Calculated properties

| Compound | Case | Functional | Remark | Result |
|---|---|---|---|---|
| amorphous InGaZnO_x (In/Ga/Zn molar ratio 1/3/6) | O atom (bonded to 1 In, 1 Ga and 1 Zn; 3.91 Å from the defect) at an O vacancy holding two H (charge +2; as one H on metal and a hydroxyl; the missing O was bonded to 1 In, 1 Ga and 1 Zn; nearest metals Ga at 2.1 Å, Zn at 2.5 Å, In at 2.7 Å, Zn at 3.3 Å and Ga at 3.5 Å) | HSE06 on r²SCAN geometries | such values missed their lab check; a learned potential made the glass | C_Q (e²qQ/h) of ¹⁷O 6.40 MHz |
| a-InGaZnO₄ model prepared by cooling at 3 K/ps | O atom (neighbours Ga at 1.88 Å (which has 4 O), Ga at 2.00 Å (3 O), Zn at 2.08 Å (4 O), Zn at 2.30 Å (4 O); 2.47 Å from the defect) at an O vacancy (charge 0; the missing O was bonded to 2 Ga and 2 Zn; nearest metals Ga at 1.5 Å, Zn at 1.8 Å, Zn at 1.9 Å, Ga at 2.4 Å and Zn at 3.5 Å) | LAK on r²SCAN geometries | such values missed their lab check; a learned potential made the glass; the sign means little, as η is near 1 | C_Q (e²qQ/h) of ¹⁷O 1.83 MHz; electric field gradient asymmetry parameter 0.97 |
| amorphous InGaZnO_x (In/Ga/Zn molar ratio 2/1/2) | O atom (bonded to 1 In and 2 Zn at 1.87 to 2.08 Å), defect-free, quenched sample 4 | DFT-r2SCAN | such values missed their lab check; a learned potential made the glass | C_Q (e²qQ/h) of ¹⁷O 4.26 MHz; electric field gradient asymmetry parameter 0.28 |
| amorphous In-Ga oxide (In:Ga = 1:5) | O atom (bonded to 1 In and 2 Ga at 1.81 to 2.32 Å), defect-free, quenched sample 1 | DFT-r2SCAN | such values missed their lab check; a learned potential made the glass | C_Q (e²qQ/h) of ¹⁷O 5.20 MHz; electric field gradient asymmetry parameter 0.85 |
| amorphous In-Zn-O with In:Zn = 1:3 | O atom (bonded to 3 In and 1 Zn; 3.74 Å from the defect) at an O vacancy holding one H (charge +1; as H on metal; the missing O was bonded to 3 In and 1 Zn; nearest metals Zn at 2.0 Å, In at 2.1 Å, In at 2.2 Å, In at 2.7 Å and Zn at 2.8 Å) | LAK on r²SCAN geometries | such values missed their lab check; a learned potential made the glass | C_Q (e²qQ/h) of ¹⁷O -1.48 MHz |
| amorphous In-Ga-Zn oxide (In:Ga:Zn = 5:1:6) | O atom (bonded to 1 In and 3 Zn; 3.85 Å from the defect) at interstitial H (charge +1; as a hydroxyl; nearest metals Zn at 2.4 Å, Zn at 2.5 Å, In at 2.5 Å, Zn at 2.5 Å and Ga at 2.6 Å) | LAK on r²SCAN geometries | such values missed their lab check; a learned potential made the glass | C_Q (e²qQ/h) of ¹⁷O -1.85 MHz |
| amorphous Ga-Zn oxide (Ga:Zn = 1:1) | O atom (neighbours Ga at 1.82 Å (which has 3 O), Ga at 1.89 Å (4 O), Zn at 1.93 Å (3 O); 2.92 Å from the defect) at an O vacancy (charge +2; the missing O was bonded to 2 Ga and 2 Zn; nearest metals Ga at 2.5 Å, Zn at 2.6 Å, Zn at 3.0 Å, Ga at 3.1 Å and Zn at 3.1 Å) | HSE06 on r²SCAN geometries | such values missed their lab check; a learned potential made the glass | C_Q (e²qQ/h) of ¹⁷O 6.87 MHz; electric field gradient asymmetry parameter 0.10 |
| amorphous In-Ga-Zn oxide (In:Ga:Zn = 2:3:1) | O atom (bonded to 1 In, 2 Ga and 1 Zn at 1.82 to 2.29 Å), defect-free, quenched sample 2 | HSE06 on r²SCAN geometries | such values missed their lab check; a learned potential made the glass | C_Q (e²qQ/h) of ¹⁷O -3.82 MHz |